Computed values

1. monoclinic HfO₂, pair made of a N dopant on an O site and the H interstitial: HSE06 hybrid DFT net spin moment (charge +2) 0 μB, net spin moment (charge 0) 0 μB, net spin moment (charge -2) 0 μB
2. low quartz (SiO₂), pair made of a Mg dopant on a Si site and the K interstitial: HSE06 hybrid DFT (remark: the host may rearrange around Mg_Si–K_i(+1); Mg_Si–K_i(+1) may not be converged) net spin moment (charge +1) 0 μB
3. hexagonal BN, pair made of a Be dopant on a B site and a C dopant on a B site: HSE06 hybrid DFT net spin moment (charge 0) 0 μB, net spin moment (charge -1) 1 μB
4. CaF2 in Fm-3m, O on F's site next to interstitial F: HSE06 hybrid DFT (remark: another spin is within 0.1 eV) net spin moment (charge 0) 0 μB
5. GaAs, pair made of a Te dopant on an As site and a vacancy on the As sublattice: HSE06 hybrid DFT (remark: the host may rearrange around Te_As–v_As(0); Te_As–v_As can rearrange into a lower defect) net spin moment (charge 0) 0 μB
6. HfZrO₄ in Pc, pair made of a La dopant on a Zr site and a vacancy on the O sublattice, ordered alloy phase: HSE06 hybrid DFT net spin moment (charge +2) 1 μB, net spin moment (charge +1) 0 μB, net spin moment (charge 0) 1 μB, net spin moment (charge -1) 0 μB, net spin moment (charge -3) 0 μB
7. diamond cubic Si in Fd-3m, Au on Si's site next to interstitial Si: HSE06 hybrid DFT net spin moment (charge -1) 0 μB
8. zinc-blende SiGe, germanium–silicon divacancy, ordered alloy phase: HSE06 hybrid DFT (remark: v_Ge–v_Si(0) can rearrange into a lower defect; v_Ge–v_Si can rearrange into a lower defect; another spin is within 0.1 eV) net spin moment (charge 0) 2 μB
9. alpha-Al₂O₃, pair made of a C dopant on an O site and a N dopant on an O site: HSE06 hybrid DFT (remark: another spin is within 0.1 eV) net spin moment (charge +1) 2 μB
10. InGaZnO₄ in P2/m, pair made of a Sn dopant on a Ga site and a vacancy on the Ga sublattice, ordered alloy phase: HSE06 hybrid DFT net spin moment (charge -2) 0 μB
11. c-BAs, pair made of a Si dopant on a B site and a vacancy on the B sublattice: HSE06 hybrid DFT net spin moment (charge 0) 2 μB, net spin moment (charge -1) 1 μB, net spin moment (charge -2) 0 μB
12. GaN, pair made of a Zn dopant on a Ga site and the F interstitial: HSE06 hybrid DFT (remark: Zn_Ga–F_i can rearrange into a lower defect) net spin moment (charge 0) 0 μB, net spin moment (charge -1) 1 μB, net spin moment (charge -2) 0 μB